Computed values

Compound  Space group  System  Theory  Remark  Result
the gas-phase reaction InCl2(NHtBu) → InCl2(NH2) + Me2C=CH2  -  -  ωB97M-V//PBE0-D3(BJ)  not checked against measurements; unsure, as CCSD(T) disagrees; spin-contaminated  activation enthalpy at 298 K (one step) 295.0 kJ/mol; Gibbs energy of activation at 298 K and 1 bar (one step) 294 kJ/mol; Gibbs energy of activation at 500 K and 1 bar (one step) 293 kJ/mol; Gibbs energy of activation at 700 K and 1 bar (one step) 292 kJ/mol
Cu atom dissolved interstitially in amorphous TiSi  -  seeded in the largest open-volume sites and relaxed, site-averaged  RPBE on r2SCAN geometries  not checked against measurements; a learned potential made the glass  solution energy (against bulk Cu) 0.04 eV
neutral Xe atom interacting with a neutral Cs atom in vacuum  -  lowest state found, referenced to the free atoms  scalar-relativistic Hartree-Fock  not checked against measurements  interaction energy (0.35 Å apart) 10525.1 eV; interaction energy (0.4 Å apart) 7330.3 eV; interaction energy (0.45 Å apart) 5261.0 eV; interaction energy (0.5 Å apart) 3858.9 eV; interaction energy (0.6 Å apart) 2144.4 eV; interaction energy (0.7 Å apart) 1315.2 eV
β-Ga2O3  C2/m  Mn_{i} center, at the global minimum of its migration energy profile  DFT (PBEsol)  a rival form or path lies close; not checked against measurements  relaxation volume (charge +3, Fermi level at the valence band top) 16.1 Å³; relaxation volume (charge +3, Fermi level at the conduction band bottom) 38.0 Å³